Q: What does r2SCANh give for Ta2AlCaO6 (Pmmm, no. 47)?
A: The formation energy is -3.03 eV/atom.

Task: estimate the r2SCAN+rVV10 result for Au2Co2Se5 (Pm, no. 6).
Answer: volume 19.2 Å³/atom

Q: What does DFT (r2SCAN) give for Nb33B6N14 (P321, no. 150)?
A: The density is 8.02 g/cm³, the energy above competing phases is 45 meV/atom, the cohesive energy is 6.94 eV/atom and the states at Fermi level is 0.37 per eV per atom.

Task: estimate the r2SCAN+rVV10 result for AuIn2Bi (P-3m1).
Answer: bulk modulus 63 GPa

Q: What does DFT (r2SCAN) give for W5SrGe3 (Pmma, no. 51)?
A: The formation energy is -0.09 eV/atom.

Task: estimate the r2SCAN+U result for BaLaFeMoO6 (Amm2).
Answer: formation energy -2.70 eV/atom

Q: What does DFT (r2SCAN) give for Zr3Co3Ge2As (P-62m)?
A: The largest atomic moment is 1.34 μB, the magnetisation is 0.00 T, the size of the spin polarisation at Fermi level is 0.00 % and the lead of parallel spins over the best other order is -43 meV per magnetic atom.

Q: What does DFT-PBEsol give for Ru2WGa (Fm-3m)?
A: The formation energy is -0.12 eV/atom.

Q: What does DFT (r2SCAN) give for FLiBe (Fd-3m, no. 227)?
A: The net magnetic moment is 0.00 μB/atom.

Q: What does DFT (r2SCAN) give for Ti2CaO5 (P4_2/mnm, no. 136) (spin-restricted)?
A: The density is 3.88 g/cm³ and the cohesive energy is 6.52 eV/atom.

Task: estimate the DFT (r2SCAN) result for Ni5Ca6LiN6 (Pmmm, no. 47).
Answer: calculated band gap 0.00 eV

Q: What does r2SCAN+rVV10 give for RuMn3TiP4 (C2/m, no. 12)?
A: The formation energy is -0.71 eV/atom.

Q: What does DFT (r2SCAN) give for a (11-20)-oriented surface of Hg2PbF6 (P321, no. 150)?
A: The surface energy is 0.35 J/m2.

Q: What does HSE06+D3 give for C26H26O2N10S14 (P-1, no. 2)?
A: The calculated least direct gap is 1.57 eV, the density is 1.67 g/cm³ and the energy above competing phases is 294 meV/atom.

Task: estimate the DFT (r2SCAN) result for MoCo3N4 (Pmn2_1, no. 31).
Answer: formation energy -0.05 eV/atom

Task: estimate the DFT (r2SCAN) result for B2N2Se (P2_1, no. 4).
Answer: volume 14.0 Å³/atom

Q: What does r2SCAN+rVV10 give for La2MgPtSe5 (P21/c)?
A: The calculated least direct gap is 1.47 eV.

Task: estimate the r2SCAN+rVV10 result for zirconium diphosphide (Pnma, no. 62).
Answer: density 5.07 g/cm³, cohesive energy 5.47 eV/atom and states at Fermi level 0.127 per eV per atom
Experimentally, ZrP2 (Pnma) has a density of 5.098 g/cm³ (X-ray).

Task: estimate the r2SCAN+DMFT at 600 K with a fixed double counting, paramagnetic result for Zn2MnAs2 (Ima2, no. 46).
Answer: largest instantaneous local moment along one axis by DMFT 4.07 μB and paramagnet's largest lasting local moment along one axis by DMFT 3.99 μB

Q: What does r2SCAN+U fit to orders give for V4Mn3NdO12 (Im-3, no. 204)?
A: The magnon bandwidth by the fit to orders is 220 meV, the Curie-Weiss temperature by the fit to orders is 383 K, the mean-field Curie temperature by the fit to orders is 478 K and the spin-wave stiffness by the fit to orders is 117 meV Å².

Q: What does DFT-PBEsol give for Fe4Ni3PtSi16 (P4/mmm)?
A: The net magnetic moment is 0.00 μB/atom.

Task: estimate the r2SCAN+U result for Fe2Zn4MgO8 (R3m, no. 160).
Answer: largest atomic moment 3.76 μB, magnetisation 0.00 T and lead of parallel spins over the best other order -145 meV per magnetic atom

Task: estimate the r2SCAN+rVV10 result for Cu5YS4 (P-1, no. 2).
Answer: volume 16.8 Å³/atom

Q: What does DFT (r2SCAN) give for a (332)-oriented surface of Ti2Si (I4/mcm, no. 140)?
A: The surface energy is 2.40 J/m2.

Q: What does HSE06, with r2SCAN's spin-orbit correction give for GaZnAsS (R3m, no. 160) (light: 638, lifetime: 1, gap: HSE06, bands: semilocal)?
A: The calculated band gap in the cell is 1.74 eV.

Task: estimate the hybrid DFT (HSE06) result for Cu5La12Si3BSe12S16 (P1, no. 1).
Answer: calculated least direct gap 2.57 eV

Q: What does DFT (r2SCAN) give for K2NiP (Cmcm)?
A: The formation energy is -0.34 eV/atom.

Task: estimate the DFT (r2SCAN) result for MoVC2 (R-3m, no. 166).
Answer: net magnetic moment 0.03 μB/atom

Q: What does DFT (r2SCAN) give for Ga5Cu2O2N (Cc, no. 9)?
A: The formation energy is -0.79 eV/atom.

Task: estimate the r2SCAN+rVV10 result for TiZn2Te4 (P-3m1, no. 164) (remark: the magnetic order is undecided).
Answer: largest atomic moment 0.57 μB, magnetisation 0.00 T, size of the spin polarisation at Fermi level 0.00 % and lead of parallel spins over the best other order 0.0 meV per magnetic atom

Q: What does DFT (r2SCAN) give for RuK2O2 (I4/mmm, no. 139)?
A: The density is 3.22 g/cm³, the cohesive energy is 3.73 eV/atom and the states at Fermi level is 0.233 per eV per atom.

Task: estimate the DFT (r2SCAN) result for a (0001)-oriented surface of Ni3ScH (P6_3/mmc, no. 194) (spin-restricted).
Answer: work function 4.54 eV